Computed values

Crystal & Symmetry & System & Theory & Remark & Result \\
\hline
Ca₂Ga₃Ni & Cm, monoclinic & - & r2SCAN & - & cell volume per atom 20 Å3/atom \\
Ge₂PtSm & Immm, orthorhombic & - & r2SCAN & 4f moments left out & net magnetization 0.0 Bohr magnetons per atom \\
CoFe₄Ga & P4/mmm, tetragonal & (110) surface & r2SCAN & - & workfunction 4.8 eV \\
orthorhombic CaMoO₃ & - & - & PBEsol+DMFT at 600 K, paramagnetic & - & largest instantaneous local magnetic moment along one axis from DMFT 1.97 μ_B; largest persistent on-site moment along one axis in the paramagnetic DMFT solution 1.15 μ_B; DMFT band gap in the paramagnetic phase 0.0 eV \\